First-principles data

hydroxylated monoclinic HfO2(-111), with 2.3 terminal OH and 2.3 bridging OH per nm², N atom (in C9H23HfN3; bonded to 2 C and Hf, and to Hf of the surface; one of 2 alike) of the adsorbed product of the step O-Hf(NEtMe)3* + O → O-Hf(NEtMe)2(NMeCHMe)* + OH (earlier: Hf(NEtMe)4 binds at O-H and loses NEtMe as HNEtMe), coverage 0.76 per nm² by HSE06 ΔSCF on r²SCAN+rVV10 geometries (remark: not checked against measurements; the product may have lower forms) → core-level N 1s binding-energy shift (relative to N bonded to 2 C and Hf in gaseous Hf(NEtMe)4) 0.24 eV
uncovered (100) face of copper, Hf atom (bonded to 4 Cl, and to 5 Cu of the surface) of intact adsorbed HfCl4, adsorbed at a surface density of 0.99 × 10¹⁴ per cm² by PBEsol ΔSCF on r²SCAN+rVV10 geometries (remark: not checked against measurements; less sure for a transition metal in a compound) → core-level Hf 4f7/2 binding-energy shift (relative to Hf bonded to 4 Cl in gaseous HfCl4, after adding the adsorbate-free surface's work function) -3.48 eV